{"compound": "Mo", "space_group": "Im-3m", "system": "Cl-H pair (Cl on Mo's site and interstitial H), 108-site supercell, 3.29 Å apart, sharing 1 host neighbour, H beside 4 Mo", "method": "PBEsol on rescaled r2SCAN geometries", "remark": "not checked against measurements", "pair binding energy (positive when binding is favorable) [eV]": 0.049}
{"compound": "bare Ru(0001)", "system": "band of the skeletal bend at C bonded to two C and N (mixed with the skeletal bend at CH bonded to two C and Ru; the 2nd highest in wavenumber of 3 such; one mode per cell) at the reacting site after the step aniline → NHPh* + H* (aniline dissociates at a bond to H), 1.0 nm² cell", "method": "r2SCAN+rVV10", "remark": "not checked against measurements; the product may have lower forms", "IR intensity per cell with the field normal to the surface [km/mol]": 0.0}
{"compound": "gaseous Pd(NH2)(acac)", "system": "name: (acetylacetonato)(amido)palladium", "method": "binary-encounter-Bethe (BEB) theory on G0W0 levels//ωB97X-D3(BJ)", "remark": "not checked against measurements", "total electron ionization cross section at 10 eV [Å²]": 0.486, "total electron ionization cross section at 12 eV [Å²]": 1.77, "total electron ionization cross section at 15 eV [Å²]": 4.24, "total electron ionization cross section at 20 eV [Å²]": 9.54, "total electron ionization cross section at 30 eV [Å²]": 17.2, "total electron ionization cross section at 50 eV [Å²]": 23.8}
{"compound": "MoN", "space_group": "Pnma", "system": "V_N–O complex, O adjacent to 6 Mo and 3 N, including the cost of creating the vacancy, H2O as O source with H2 as by-product, elemental reservoir for the removed N", "method": "r2SCAN+rVV10 on rescaled r2SCAN geometries", "remark": "not checked against measurements; the defect's cell may have distorted, which slightly raises its energy", "solution energy E_sol excluding zero-point energy [eV]": 1.11, "energy of solution corrected for zero-point vibrations using r2SCAN frequencies [eV]": 0.87}
{"compound": "O vacancy with added H near the interface of Al2O3 on InP(001) terminated by In", "system": "0.1 Å into the amorphous Al2O3 from interface 1, the upper cation-terminated (001) face of InP against Al2O3", "method": "r2SCAN", "remark": "one site in one model; includes a wider rearrangement of the stack; not checked against measurements", "E_bind(H) referenced to H interstitial 4.4 Å deep in a-Al2O3, EF = EC of InP, positive for binding [eV]": -0.51}
{"compound": "amorphous Ga-Zn oxide (Ga:Zn = 1:2)", "system": "O atom (bonded to 1 Ga and 3 Zn; 3.55 Å from the defect) at interstitial H (charge -1; as a hydroxyl; nearest metals Zn at 2.5 Å, Ga at 2.5 Å, Zn at 2.6 Å, Ga at 2.7 Å and Zn at 2.8 Å)", "method": "r2SCAN", "remark": "not checked against measurements; a learned potential made the glass; it may ionize in a larger cell; metals trap two of the electrons, and in HSE06 such forms are almost never as stable as charge +1; without the cell's charged background, about 0.2 eV higher per unit of positive charge; with the core hole its sign may differ", "initial-state contribution to the O 1s binding energy shift from the average over O atoms in the defect-free film [eV]": -0.13, "O 1s binding energy shift in the initial-state approximation, relative to the same atom without the defect [eV]": 0.01}
{"compound": "rupture of the Si-N bond of SiF3-N(SiH3)2 (cluster model of silicon nitride) by CH3COOH in aqueous solution", "system": "with 3 extra explicit water molecules and 1 M etchant, via an associative route", "method": "LC-ωPBE-D3(BJ)/SMD//B3LYP-D4", "remark": "this method missed its lab check", "ΔG for forming the fourth intermediate, an adduct, from the isolated reactants at 25 °C [kJ/mol]": -1.1, "relative free energy of transition state 5 from the separated reactants, Si–N dissociation and H transfer, 25 °C [kJ/mol]": 17.9, "Gibbs energy ΔG of the post-reactive complex relative to the reactants at infinite separation (25 °C) [kJ/mol]": -2.2}
{"compound": "amorphous In-Ga-Zn oxide (In:Ga:Zn = 1:4:1)", "system": "O atom (bonded to 1 In and 2 Ga; 3.54 Å from the defect) at interstitial H (charge -1; as H on metal; nearest metals Ga at 1.6 Å, Ga at 2.1 Å, In at 3.1 Å, Ga at 3.3 Å and Ga at 3.4 Å)", "method": "LAK on r2SCAN geometries", "remark": "such values missed their lab check; a learned potential made the glass; usually not the lowest form at this charge; includes a lasting rearrangement of the glass", "¹⁷O quadrupole coupling C_Q (eQV_zz/h) [MHz]": 3.54}